Within TASK, a near-interface N-Ga3 dangling bond for Al2O3 on GaN(0001) (1.2 Å into the GaN from interface 2, the N face, (000-1), of GaN against Al2O3) (remark: one site in one model; shallow levels aren't counted) is found to have a lowest-energy charge state with the Fermi level at the GaN valence band edge of 0.00 e and a lowest-energy charge state with the Fermi level at the GaN CBM of -1 e. Within HISS, a Si dangling bond (backed by three N) with P in place of the Si near the interface of Si3N4 on the polar faces of GaN (1.0 Å into the amorphous Si3N4 from interface 2, the N face, (000-1), of GaN against Si3N4) (remark: one site in one model; shallow levels aren't counted; a nearby site is lower; a lower state of another sort isn't counted) is found to have a lowest-energy charge state with the Fermi level at the GaN valence band edge of 2 e and a lowest-energy charge state with the Fermi level at the GaN CBM of -1 e. Within HISS, a Ga dangling bond (backed by three N) with added O near the interface of SiO2 on the polar faces of GaN (0.6 Å into the GaN from interface 1, the Ga face, (0001), of GaN against SiO2) (remark: one site in one model; shallow levels aren't counted; a lower structure may be missing; the passivant also bonds to other atoms; a nearby site is lower; a lower state of another sort isn't counted) is found to have a lowest-energy charge state with the Fermi level at the GaN valence band edge of 1 e and a lowest-energy charge state with the Fermi level at the GaN CBM of -1 e. a near-interface interstitial H atom in the pseudomorphic Al0.25Ga0.75N-on-GaN(0001) stack (0.1 Å into the Al0.25Ga0.75N from interface 2, the N face, (000-1), of GaN against Al0.25Ga0.75N, bonded to 1 Ga + 1 N at charge +1, bonded to 1 Al + 2 Ga at charge -1) was studied in DFT-HSE06 (remark: one site in one model; shallow levels aren't counted), where its lowest-energy charge state with the Fermi level at the GaN valence band edge equals 1 e and its lowest-energy charge state with the Fermi level at the GaN CBM equals -1 e.